Computed values

| compound | space group | method | remark | top optical phonon [cm-1] |
|---|---|---|---|---|
| orthorhombic SnWO5 | Amm2 | MACE-MPA-0 (machine-learned potential) | without LO-TO splitting | 838 |